crystal & system & functional & remark & E_seg relative to a bulk CuAl2 interstitial site (negative = bound) [eV] \\
\hline
interstitial N at the (211) twin boundary in θ-CuAl2 & most stable interstitial site, one solute atom per 0.74 nm² & r2SCAN & not checked against measurements & -0.22 \\